Calculations on a free-standing 2D crystal of NbS$_{2}$ [P$\bar{3}$m1, trigonal] (1 ML) with PBE+D3(BJ) yield a N(E) within ~0.2 eV of E$_{F}$ of 0.594 states/eV per atom.